Computed values

rev-vdW-DF2 predicts that SiHBr_ads → SiH_ads + Br_ads on silicon-terminated Mo5Si3(110) (remark: not checked against measurements) has a surface reaction energy ΔE, each adsorbate in its own cell of -0.49 eV. rev-vdW-DF2//r²SCAN+rVV10 predicts that the reaction O-H* + O-As(NMe2)2* → (O)2As(NMe2)* + HNMe2 (later ligand exchange; following O-H* + As(NMe2)3 → O-As(NMe2)2* + HNMe2; the grafted As is bonded to one O of the surface) on amorphous SiO2 with 4.1 × 10¹⁴ OH groups/cm² (calculated in a cell of 1.45 square nanometers) (remark: not checked against measurements; one patch of a glass that a learned potential made) has a reaction energy ΔE with the products at infinite separation of 0.61 eV, a reaction energy to the adsorbed products, before desorption of 0.28 eV and a desorption energy E_des of the gaseous product of 0.32 eV.